First-principles data

amorphous Ga-Zn oxide (Ga:Zn = 2:1), O atom (neighbours Ga at 1.84 Å (which has 4 O), Ga at 1.91 Å (3 O), Zn at 1.98 Å (4 O); 2.77 Å from the defect) at an O vacancy holding one H (charge 0; as H on metal; the missing O was bonded to 2 Ga and 1 Zn; nearest metals Ga at 1.8 Å, Ga at 1.8 Å, Zn at 2.2 Å, Ga at 3.0 Å and Zn at 3.1 Å)
functional: LAK on r²SCAN geometries
remark: not checked against measurements; a learned potential made the glass; this form is never the stable one in HSE06
¹⁷O isotropic hyperfine coupling constant: -77.0 MHz
principal value of A(¹⁷O) with the smallest magnitude: -66.5 MHz
oxygen-17 principal hyperfine parameter A of intermediate magnitude: -66.6 MHz
principal value of A(¹⁷O) with the largest magnitude: -97.9 MHz

amorphous In-Ga mixed oxide with a molar In-to-Ga ratio of 1:1, O atom (neighbours Ga at 1.82 Å (which has 4 O), Ga at 1.87 Å (4 O), In at 2.14 Å (5 O); 2.8 Å from the defect) at an O vacancy (charge +1; the missing O was bonded to 1 In and 2 Ga; nearest metals Ga at 1.6 Å, In at 2.1 Å, Ga at 2.8 Å, In at 3.4 Å and Ga at 3.5 Å)
functional: HSE06 on r²SCAN geometries
remark: not checked against measurements; a learned potential made the glass
¹⁷O isotropic hyperfine coupling constant: -48.0 MHz
principal value of A(¹⁷O) with the smallest magnitude: -41.0 MHz
oxygen-17 principal hyperfine parameter A of intermediate magnitude: -41.3 MHz
principal value of A(¹⁷O) with the largest magnitude: -61.8 MHz

a-In–Ga–Zn–O with cation ratio In:Ga:Zn = 1:3:2, O atom (neighbours Ga at 1.93 Å (which has 5 O), In at 2.11 Å (5 O), Ga at 2.15 Å (5 O); 2.47 Å from the defect) at an O vacancy with one H 4.2 Å away (charge 0; as H on metal; the missing O was bonded to 2 In and 1 Ga; the metals nearest to the vacant site are Ga at 1.9 Å, Zn at 1.9 Å, Zn at 2.3 Å, In at 3.1 Å and Ga at 3.8 Å)
functional: r2SCAN
remark: not checked against measurements; a learned potential made the glass; this form is never the stable one in HSE06
¹⁷O isotropic hyperfine coupling constant: -26.3 MHz
principal value of A(¹⁷O) with the smallest magnitude: -20.3 MHz
oxygen-17 principal hyperfine parameter A of intermediate magnitude: -20.6 MHz
principal value of A(¹⁷O) with the largest magnitude: -37.8 MHz

amorphous In-Ga mixed oxide with a molar In-to-Ga ratio of 1:2, O atom (neighbours Ga at 1.86 Å (which has 4 O), Ga at 1.97 Å (4 O), Ga at 2.07 Å (5 O); 1.7 Å from the defect) at an O vacancy holding one H (charge 0; as H on metal; the missing O was bonded to 4 Ga; nearest metals Ga at 1.7 Å, Ga at 2.0 Å, Ga at 2.1 Å, Ga at 2.1 Å and Ga at 3.3 Å)
functional: r2SCAN
remark: not checked against measurements; a learned potential made the glass; this form is never the stable one in HSE06
¹⁷O isotropic hyperfine coupling constant: -77.0 MHz
principal value of A(¹⁷O) with the smallest magnitude: -61.0 MHz
oxygen-17 principal hyperfine parameter A of intermediate magnitude: -61.0 MHz
principal value of A(¹⁷O) with the largest magnitude: -110 MHz

amorphous InGaZnO4 quenched at 3 K/ps, O atom (neighbours Zn at 1.90 Å (which has 4 O), Zn at 1.91 Å (4 O), In at 2.09 Å (4 O); 2.4 Å from the defect) at an O vacancy with one H 4.1 Å away (charge 0; as H on metal; the missing O was bonded to 1 In, 1 Ga and 1 Zn; the metals nearest to the vacant site are In at 2.2 Å, Zn at 2.3 Å, In at 2.5 Å, Zn at 2.5 Å and Zn at 3.2 Å)
functional: r2SCAN
remark: not checked against measurements; a learned potential made the glass; the structure isn't a minimum in HSE06; it may ionize in a larger cell; this form is never the stable one in HSE06
¹⁷O isotropic hyperfine coupling constant: -49.2 MHz
principal value of A(¹⁷O) with the smallest magnitude: -42.6 MHz
oxygen-17 principal hyperfine parameter A of intermediate magnitude: -43.2 MHz
principal value of A(¹⁷O) with the largest magnitude: -61.9 MHz

amorphous Ga-Zn mixed oxide with a molar Ga-to-Zn ratio of 1:5, O atom (neighbours Ga at 1.84 Å (which has 3 O), Ga at 1.88 Å (4 O), Zn at 2.05 Å (4 O); 2.51 Å from the defect) at an O vacancy (charge +1; the missing O was bonded to 1 Ga and 3 Zn; nearest metals Ga at 1.7 Å, Zn at 2.0 Å, Zn at 2.6 Å, Zn at 2.8 Å and Ga at 3.2 Å)
functional: LAK on r²SCAN geometries
remark: not checked against measurements; a learned potential made the glass; this form is never the stable one in HSE06
¹⁷O isotropic hyperfine coupling constant: -40.3 MHz
principal value of A(¹⁷O) with the smallest magnitude: -23.8 MHz
oxygen-17 principal hyperfine parameter A of intermediate magnitude: -24.3 MHz
principal value of A(¹⁷O) with the largest magnitude: -72.9 MHz

amorphous In-Ga-Zn oxide (In:Ga:Zn = 1:1:4), O atom (neighbours Ga at 1.86 Å (which has 4 O), Ga at 1.87 Å (3 O), Zn at 2.00 Å (4 O); 3.33 Å from the defect) at an O vacancy holding one H (charge 0; as H on metal; the missing O was bonded to 1 Ga and 2 Zn; nearest metals Zn at 1.7 Å, Ga at 1.8 Å, Zn at 2.1 Å, Zn at 3.1 Å and Zn at 3.2 Å)
functional: r2SCAN
remark: not checked against measurements; a learned potential made the glass; it may ionize in a larger cell; this form is never the stable one in HSE06
¹⁷O isotropic hyperfine coupling constant: -61.2 MHz
principal value of A(¹⁷O) with the smallest magnitude: -48.9 MHz
oxygen-17 principal hyperfine parameter A of intermediate magnitude: -49.2 MHz
principal value of A(¹⁷O) with the largest magnitude: -85.5 MHz

a-In–Ga–Zn–O with cation ratio In:Ga:Zn = 1:3:6, O atom (neighbours Zn at 1.83 Å (which has 2 O), Zn at 1.91 Å (4 O), Zn at 1.96 Å (4 O); 3.29 Å from the defect) at an O vacancy holding one H (charge 0; as H on metal; the missing O was bonded to 2 Ga and 2 Zn; nearest metals Zn at 2.0 Å, Zn at 2.1 Å, Ga at 2.1 Å, Ga at 2.3 Å and Zn at 3.1 Å)
functional: r2SCAN
remark: not checked against measurements; a learned potential made the glass; this form is never the stable one in HSE06
¹⁷O isotropic hyperfine coupling constant: -26.3 MHz
principal value of A(¹⁷O) with the smallest magnitude: -14.1 MHz
oxygen-17 principal hyperfine parameter A of intermediate magnitude: -14.7 MHz
principal value of A(¹⁷O) with the largest magnitude: -50.1 MHz

a-In–Ga–Zn–O with cation ratio In:Ga:Zn = 2:1:1, O atom (neighbours In at 2.10 Å (which has 6 O), In at 2.22 Å (4 O), In at 2.32 Å (6 O), In at 2.36 Å (6 O); 2.91 Å from the defect) at an O vacancy with one H 2.4 Å away (charge 0; as H on metal; the missing O was bonded to 1 In and 2 Ga; the metals nearest to the vacant site are In at 1.8 Å, In at 2.4 Å, Ga at 2.6 Å, Zn at 3.0 Å and Ga at 3.5 Å)
functional: r2SCAN
remark: not checked against measurements; a learned potential made the glass; this form is never the stable one in HSE06
¹⁷O isotropic hyperfine coupling constant: -66.0 MHz
principal value of A(¹⁷O) with the smallest magnitude: -43.0 MHz
oxygen-17 principal hyperfine parameter A of intermediate magnitude: -43.0 MHz
principal value of A(¹⁷O) with the largest magnitude: -112 MHz

amorphous Ga-Zn oxide (Ga:Zn = 1:2), O atom (neighbours Ga at 1.82 Å (which has 4 O), Ga at 1.84 Å (4 O), Zn at 1.96 Å (3 O); 2.49 Å from the defect) at an O vacancy with one H 2.9 Å away (charge 0; as H on metal; the missing O was bonded to 1 Ga and 3 Zn; the metals nearest to the vacant site are Zn at 1.7 Å, Zn at 1.9 Å, Ga at 3.4 Å, Zn at 3.4 Å and Ga at 3.6 Å)
functional: LAK on r²SCAN geometries
remark: not checked against measurements; a learned potential made the glass; this form is never the stable one in HSE06
¹⁷O isotropic hyperfine coupling constant: -50.9 MHz
principal value of A(¹⁷O) with the smallest magnitude: -45.1 MHz
oxygen-17 principal hyperfine parameter A of intermediate magnitude: -45.4 MHz
principal value of A(¹⁷O) with the largest magnitude: -62.2 MHz

amorphous In-Zn oxide (In:Zn = 5:1), O atom (neighbours In at 2.06 Å (which has 4 O), In at 2.12 Å (5 O), In at 2.15 Å (6 O); 2.56 Å from the defect) at an O vacancy with one H 2.3 Å away (charge 0; as H on metal; the missing O was bonded to 3 In; the metals nearest to the vacant site are In at 1.9 Å, In at 2.1 Å, In at 2.2 Å, In at 2.9 Å and In at 3.3 Å)
functional: LAK on r²SCAN geometries
remark: not checked against measurements; a learned potential made the glass; it may ionize in a larger cell; this form is never the stable one in HSE06
¹⁷O isotropic hyperfine coupling constant: -69.0 MHz
principal value of A(¹⁷O) with the smallest magnitude: -53.0 MHz
oxygen-17 principal hyperfine parameter A of intermediate magnitude: -54.0 MHz
principal value of A(¹⁷O) with the largest magnitude: -99.0 MHz

amorphous In-Ga-Zn oxide (In:Ga:Zn = 2:3:1), O atom (neighbours Ga at 1.82 Å (which has 4 O), Ga at 1.83 Å (3 O), In at 2.22 Å (6 O); 4.03 Å from the defect) at an O vacancy holding one H (charge 0; as H on metal; the missing O was bonded to 3 In; nearest metals In at 2.0 Å, In at 2.1 Å, Ga at 2.4 Å, In at 2.6 Å and Ga at 3.1 Å)
functional: LAK on r²SCAN geometries
remark: not checked against measurements; a learned potential made the glass; it may ionize in a larger cell; this form is never the stable one in HSE06
¹⁷O isotropic hyperfine coupling constant: -49.5 MHz
principal value of A(¹⁷O) with the smallest magnitude: -37.2 MHz
oxygen-17 principal hyperfine parameter A of intermediate magnitude: -37.3 MHz
principal value of A(¹⁷O) with the largest magnitude: -74.2 MHz

amorphous In-Zn mixed oxide with a molar In-to-Zn ratio of 1:1, O atom (neighbours Zn at 1.95 Å (which has 2 O), Zn at 1.98 Å (4 O), In at 2.10 Å (4 O), In at 2.39 Å (6 O); 3.16 Å from the defect) at an O vacancy holding one H (charge 0; as H on metal; the missing O was bonded to 1 In and 2 Zn; nearest metals Zn at 1.8 Å, Zn at 1.9 Å, In at 2.7 Å, Zn at 3.2 Å and Zn at 3.7 Å)
functional: r2SCAN
remark: not checked against measurements; a learned potential made the glass; this form is never the stable one in HSE06
¹⁷O isotropic hyperfine coupling constant: -44.0 MHz
principal value of A(¹⁷O) with the smallest magnitude: -34.0 MHz
oxygen-17 principal hyperfine parameter A of intermediate magnitude: -34.9 MHz
principal value of A(¹⁷O) with the largest magnitude: -63.2 MHz

amorphous In-Ga-Zn oxide (In:Ga:Zn = 5:1:6), O atom (neighbours Zn at 1.91 Å (which has 3 O), In at 2.14 Å (6 O), In at 2.20 Å (6 O); 2.99 Å from the defect) at an O vacancy holding one H (charge 0; as H on metal; the missing O was bonded to 1 In, 1 Ga and 1 Zn; nearest metals Zn at 1.7 Å, Ga at 1.8 Å, In at 2.3 Å, Zn at 3.4 Å and Zn at 3.5 Å)
functional: HSE06 on r²SCAN geometries
remark: not checked against measurements; a learned potential made the glass; it may ionize in a larger cell; this form is never the stable one in HSE06
¹⁷O isotropic hyperfine coupling constant: -47.8 MHz
principal value of A(¹⁷O) with the smallest magnitude: -36.1 MHz
oxygen-17 principal hyperfine parameter A of intermediate magnitude: -36.3 MHz
principal value of A(¹⁷O) with the largest magnitude: -70.9 MHz

a-In–Ga–Zn–O with cation ratio In:Ga:Zn = 1:1:2, O atom (neighbours Ga at 1.89 Å (which has 4 O), Zn at 2.00 Å (4 O), In at 2.10 Å (5 O), Ga at 2.20 Å (3 O); 3.98 Å from the defect) at an O vacancy holding one H (charge 0; as H on metal; the missing O was bonded to 1 In, 1 Ga and 1 Zn; nearest metals In at 2.0 Å, Zn at 2.2 Å, Ga at 2.4 Å, Zn at 3.1 Å and Zn at 3.2 Å)
functional: r2SCAN
remark: not checked against measurements; a learned potential made the glass; it may ionize in a larger cell; this form is never the stable one in HSE06
¹⁷O isotropic hyperfine coupling constant: -60.5 MHz
principal value of A(¹⁷O) with the smallest magnitude: -53.8 MHz
oxygen-17 principal hyperfine parameter A of intermediate magnitude: -53.9 MHz
principal value of A(¹⁷O) with the largest magnitude: -73.7 MHz

a-In–Ga–Zn–O with cation ratio In:Ga:Zn = 5:1:3, O atom (neighbours Ga at 1.86 Å (which has 4 O), Zn at 1.97 Å (4 O), In at 2.19 Å (5 O), In at 2.35 Å (6 O); 3.06 Å from the defect) at an O vacancy with one H 2.4 Å away (charge 0; as H on metal; the missing O was bonded to 2 In, 1 Ga and 1 Zn; the metals nearest to the vacant site are In at 2.0 Å, In at 2.0 Å, In at 2.6 Å, In at 3.3 Å and Ga at 3.5 Å)
functional: r2SCAN
remark: not checked against measurements; a learned potential made the glass; the structure isn't a minimum in HSE06; it may ionize in a larger cell; this form is never the stable one in HSE06
¹⁷O isotropic hyperfine coupling constant: -41.0 MHz
principal value of A(¹⁷O) with the smallest magnitude: -33.4 MHz
oxygen-17 principal hyperfine parameter A of intermediate magnitude: -33.4 MHz
principal value of A(¹⁷O) with the largest magnitude: -56.3 MHz

amorphous In-Zn oxide (In:Zn = 1:3), O atom (neighbours Zn at 1.91 Å (which has 4 O), Zn at 1.93 Å (4 O), Zn at 1.96 Å (3 O), Zn at 2.01 Å (4 O); 5.97 Å from the defect) at an O vacancy holding one H (charge 0; as H on metal; the missing O was bonded to 4 Zn; nearest metals Zn at 1.9 Å, Zn at 2.1 Å, Zn at 2.1 Å, Zn at 2.7 Å and Zn at 3.3 Å)
functional: HSE06 on r²SCAN geometries
remark: not checked against measurements; a learned potential made the glass; the structure isn't a minimum in HSE06; it may ionize in a larger cell; this form is never the stable one in HSE06
¹⁷O isotropic hyperfine coupling constant: -34.5 MHz
principal value of A(¹⁷O) with the smallest magnitude: -28.0 MHz
oxygen-17 principal hyperfine parameter A of intermediate magnitude: -28.4 MHz
principal value of A(¹⁷O) with the largest magnitude: -47.2 MHz

a-In–Ga–Zn–O with cation ratio In:Ga:Zn = 4:2:3, O atom (neighbours Ga at 1.88 Å (which has 4 O), Ga at 1.91 Å (4 O), In at 2.19 Å (4 O); 2.44 Å from the defect) at an O vacancy holding one H (charge 0; as H on metal; the missing O was bonded to 3 In; nearest metals In at 2.1 Å, In at 2.2 Å, In at 2.3 Å, Ga at 3.0 Å and Zn at 3.4 Å)
functional: LAK on r²SCAN geometries
remark: not checked against measurements; a learned potential made the glass; it may ionize in a larger cell; this form is never the stable one in HSE06
¹⁷O isotropic hyperfine coupling constant: -106 MHz
principal value of A(¹⁷O) with the smallest magnitude: -96.0 MHz
oxygen-17 principal hyperfine parameter A of intermediate magnitude: -97.0 MHz
principal value of A(¹⁷O) with the largest magnitude: -124 MHz

amorphous In-Ga oxide (In:Ga = 1:5), O atom (neighbours Ga at 1.89 Å (which has 3 O), Ga at 1.90 Å (4 O), Ga at 1.92 Å (4 O); 2.17 Å from the defect) at an O vacancy holding one H (charge 0; as H on metal; the missing O was bonded to 1 In and 2 Ga; nearest metals Ga at 1.7 Å, In at 1.9 Å, Ga at 2.3 Å, Ga at 3.3 Å and In at 3.4 Å)
functional: LAK on r²SCAN geometries
remark: not checked against measurements; a learned potential made the glass; this form is never the stable one in HSE06
¹⁷O isotropic hyperfine coupling constant: -88.0 MHz
principal value of A(¹⁷O) with the smallest magnitude: -79.0 MHz
oxygen-17 principal hyperfine parameter A of intermediate magnitude: -79.0 MHz
principal value of A(¹⁷O) with the largest magnitude: -107 MHz